Simulation summary

SnPtS2Te2 (Cm), Br substituting for Te (site 3 of 3), 1 in 8 / DFT (PBEsol) / unit-cell edge length a 13.04 Å / b 7.637 Å / lattice parameter c 7.736 Å / mean dopant–neighbour distance over the 3 closest atoms 2.851 Å / relative change in mean atomic volume -0.546 %
trigonal Hf1 Li2 N2 (P-3m1, trigonal) / DFT (PBE) / unit-cell edge length a 3.256 Å / lattice parameter c 5.464 Å / calculated density 7.296 g cm⁻³ / avg. NN distance r_NN 2.107 Å / shortest interatomic contact 2.075 Å [experimental value: a = 3.253, c = 5.457 Å (hexagonal)]
MgPbSeTe (R3m) / r2SCAN meta-GGA / unit-cell edge length a 4.243 Å / lattice parameter c 21.32 Å
HgZnTe2 (P-4m2), Bi substituting for Te, 12.5% Bi / DFT (PBE) / unit-cell edge length a 4.502 Å / lattice parameter c 6.552 Å / mean dopant–neighbour distance over the 4 closest atoms 2.786 Å / relative change in mean atomic volume 0.614 %
rhombohedral Al1 Ga2 In1 O6 (R3, rhombohedral), zinc substitutional on indium, 1 of 4 replaced / DFT (PBE) / unit-cell edge length a 5.108 Å / lattice parameter c 13.76 Å / mean dopant–neighbour distance over the 6 closest atoms 2.166 Å / relative change in mean atomic volume -1.047 %
tetragonal Ba2 Nb1 O6 Ru1 (P4/mmm, tetragonal) / DFT (PBE) / unit-cell edge length a 4.099 Å / lattice parameter c 8.095 Å
β-silicon nitride, oxygen substitutional on nitrogen (site 1 of 2), 1 of 24 replaced / DFT (PBEsol) / unit-cell edge length a 7.588 Å / lattice parameter c 2.950 Å / mean dopant–neighbour distance over the 3 closest atoms 1.801 Å / relative change in mean atomic volume 0.372 %
tetragonal Al1 In2 N1 Sb2 (I-4m2, tetragonal) / DFT (PBEsol) / unit-cell edge length a 4.135 Å / lattice parameter c 17.83 Å / calculated density 5.601 g cm⁻³ / avg. NN distance r_NN 2.453 Å / shortest interatomic contact 2.289 Å
trigonal ordered InP0.5Sb0.5 (P3m1, trigonal) / DFT (PBEsol) / unit-cell edge length a 4.368 Å / lattice parameter c 7.220 Å
rhombohedral Al1 N5 Ti4 (R-3m, rhombohedral) / DFT (PBE) / unit-cell edge length a 2.979 Å / lattice parameter c 36.70 Å
zinc-blende gallium(III) phosphide (F-43m, cubic) / DFT (PBEsol) / unit-cell edge length a 5.436 Å / calculated density 4.165 g cm⁻³ / avg. NN distance r_NN 2.354 Å / average bond length from P to its 4 closest atoms 2.354 Å [experimental value: a = 5.451 Å (cubic, 300 K), density = 4.14 g/cm³ (zincblende, 300 K)]
lonsdaleite-type tin, substitutional arsenic impurity, 2.78% As doping / DFT-LDA / unit-cell edge length a 4.549 Å / lattice parameter c 7.461 Å / mean dopant–neighbour distance over the 4 closest atoms 2.712 Å / relative change in mean atomic volume -0.912 %